Formula & Space group & System & Theory & Result \\
\hline
ordered Mg0.5Cd0.25Zn0.25O & Pm, monoclinic & under uniaxial strain of +1.6% in the [100] direction & MACE-MPA-0+D3(BJ) (machine-learned potential) & strain energy per atom 1.138 meV atom⁻¹; stress along the uniaxial loading direction (positive for tension) 1.805 GPa \\
Mn2Cd5Ga & Pbam & on the lattice of Mn2Zn5Ga & MS0 & DOS near EF (about ±0.4 eV) 0.392 states/eV per atom; electron spin polarization in an energy window around EF -34.79 %; maximum local spin moment 3.146 μ_B \\
K2PdF3I & Amm2, orthorhombic & - & HSE06 & calculated Eg^dir 1.748 eV \\
VRh & P4/mmm & +1% uniaxial strain along [100] & LDA & DOS near EF (about ±0.2 eV) 1.071 states/eV per atom; Fermi-surface average of vF 4.475 10⁵ m/s; strain energy per atom 1.446 meV atom⁻¹; stress along the uniaxial loading direction (positive for tension) 3.427 GPa \\